the decomposition of surface-bound RhCl3 to surface-bound RhCl2 and Cl on Rh(111) with 9.9 coadsorbed Si atoms per nm² (in-plane cell area 1.01 nm²) was studied in rev-vdW-DF2, where its d(Rh–Cl) at the transition state for the bond being cleaved equals 3.46 Å, its TS imaginary mode frequency with a frozen slab (absolute value) equals 87 cm^-1, its net QTAIM charge on the adsorbate in the transition state equals -2.61 e and its zero-point energy correction to the forward activation energy equals -0.01 eV.